We ran SevenNet-l3i5 (machine-learned potential) on a chlorine substitutional on oxygen (3-fold site) in fergusonite-type europium orthotantalate (site fraction 1/16) and found that its substitution energy E_sub is 0.80 eV.